First-principles data

According to DFT-r2SCAN, a neutral Si monovacancy (V_Si) (4-fold site) in PtIrYSi2 (space group P4/nmm) (40-atom cell) has a mean outward NN displacement Δr around the defect of 0.029 Å and a greatest distance moved by any host atom of 0.057 Å. According to DFT (LDA), AgPd3Ti2 (space group P4mm) has a near-Fermi-level density of states (DOS, window half-width ≈ 0.4 eV) of 0.595 states/eV per atom. According to PBEsol+SOC, neutral Co on the Gd site (Co_Gd) in AlCoGd3S7 (space group P63) (24-atom cell) (remark: doubtful) has a M_tot per cell of 36.76 μ_B, a highest spin magnetic moment among all atomic sites of 6.731 μ_B and a largest magnitude of the atomic orbital moment μL of 0.089 μ_B. At the DFT-HSE06 level, PbNi10SiAs2 (space group I4/mmm) shows a volume of 12.3 A^3/atom. According to HSEsol, Cu5Ni3 (space group Cmmm) has a near-Fermi-level density of states (DOS, window half-width ≈ 0.4 eV) of 0.415 states/eV per atom. According to vdW-DF-C09, CuAg2Co2 (space group R3m) (remark: doubtful: it includes the strain energy of another functional's geometry) has a formation enthalpy of 0.39 eV per atom. At the DFT-PBEsol level, Zn2BeSeTe2(11-20) (space group P3m1) (4.1 Å film) shows an electron affinity χ of 2.93 eV. According to MS-B86bl, neutral interstitial K (K_i) in antifluorite potassium hexabromoiridate(IV) (36-atom cell) has a near-Fermi-level density of states (DOS, window half-width ≈ 0.4 eV) of 0.700 states/eV per atom. According to DFT-r2SCAN, Sr5CaSn10 (space group Amm2) has an avg. distance from Ca to its 9 NNs of 3.491 Å. At the DFT (LDA) level, Al substituting for Sn in a sheet of ZrSnS2Se2 (under -0.5% of biaxial strain in its plane, 16.7% Al) (remark: doubtful) shows a work function φ of 6.34 eV. At the optB88-vdW level, a (110) film of Sr2PdCuAs4 (about 8 Å thick (on the ordered crystal's own axes), with Ni for the outermost Pd) shows a work function φ of 3.87 eV. According to DFT-r2SCAN, the (110) surface of Fe2Ir (space group C2/m) (7.9 Å film) has a magnetic moment of 2.38 μ_B/atom. At the HISS level, Zn2MgO3(010) (space group Cc) (9.6 Å film) shows an E_vac − E_VBM of 7.18 eV. At the DFT-PBEsol level, Sn2CaK2S4 (space group C2/m) shows a theoretical minimum vertical band gap of 1.150 eV. According to DFT-r2SCAN, a (11-20)-oriented film of InZnMg (about 9 Å thick) has a work function φ of 4.16 eV. At the HSE03 level, BiCu4Ag (space group F-43m) (remark: doubtful) shows a near-Fermi-level density of states (DOS, window half-width ≈ 0.4 eV) of 0.166 states/eV per atom. According to vdW-DF2, a neutral Al vacancy (6-fold site) in Y3PdAl5 (space group P31m) (27-atom cell) has a near-Fermi-level density of states (DOS, window half-width ≈ 0.4 eV) of 0.441 states/eV per atom. According to DFT-r2SCAN, Ni2PdPtFe6 (space group P4mm) has a lattice constant a of 2.685 Å, a c-axis lattice parameter of 17.32 Å, a density of 10.03 g/cc, an average nearest-neighbor distance of 2.531 Å and a min. internuclear distance of 2.452 Å. According to DFT-PBEsol, LiYF4 (space group I41/a) has a formation enthalpy of -3.80 eV per atom. According to HSEsol, Mn2DyGe2 (space group I4/mmm) has a theoretical bandgap of 0.00 eV. At the DFT (LDA) level, Rh5IrTi2 (space group I4/mmm) (remark: doubtful: it includes the strain energy of another functional's geometry) shows a formation enthalpy of -0.66 eV per atom. At the DFT-r2SCAN level, the (110) surface of Pd3Se (space group Cmcm) (13.6 Å film) shows an average nearest-neighbor distance of 2.405 Å, a slab thickness d between the centres of the outermost atoms of 12.64 Å and a min. internuclear distance of 2.360 Å. At the DFT-HSE06 level, TaTlF6(11-20) (space group R-3m) (11.6 Å film) shows a theoretical minimum vertical band gap of 6.204 eV. At the DFT-r2SCAN level, MoV3(110) (space group Cmcm) (9.8 Å film) shows a near-Fermi-level density of states (DOS, window half-width ≈ 0.2 eV) of 1.313 states/eV per atom. At the PBEsol+U level, NiUSr2O6 (space group Fm-3m) shows a bulk modulus B0 of 138 GPa. According to OFR2, S substituting for N (site 1 of 2) in Y5TiN6 (space group C2/m) (1 in 18) (remark: doubtful: it includes the strain energy of another functional's geometry) has a substitutional energy of 0.80 eV. At the MACE-MPA-0 (machine-learned potential) level, La3AuAg3 (space group Imm2) (remark: without LO-TO splitting) shows a highest phonon wavenumber at q = 0 (without LO–TO splitting) of 144 cm-1. At the DFT-PBEsol level, Nb substituting for Zr (Nb_Zr) in Al6MoZr (space group P4/mmm) (1 in 4) shows a substitutional energy of 0.20 eV. At the DFT-r2SCAN level, CuTaGe(001) (space group Pnma) (7.4 Å film) shows a near-Fermi-level density of states (DOS, window half-width ≈ 0.2 eV) of 0.485 states/eV per atom. At the DFT-PBEsol level, NiPd2Ge4 (space group R-3m) shows a near-Fermi-level density of states (DOS, window half-width ≈ 0.2 eV) of 0.390 states/eV per atom, a Voigt–Reuss–Hill shear modulus of 36.86 GPa, an E_VRH of 101.0 GPa, a C11 of 163.4 GPa, a C12 of 115.1 GPa and a C13 of 95.26 GPa. According to rVV10, a neutral S monovacancy (V_S) (site 2 of 4) in AgPS4 (space group P-1) (36-atom cell) (remark: doubtful: the moment doesn't fit the electron count, so bands are partly filled on this k-mesh) has a M_tot per cell of 0.992 μ_B and a highest spin magnetic moment among all atomic sites of 0.112 μ_B. At the DFT-HSE06 level, Ge substituting for Ir in B2 IrAl (space group Pm-3m) (1 in 16) shows a near-Fermi-level density of states (DOS, window half-width ≈ 0.4 eV) of 0.141 states/eV per atom.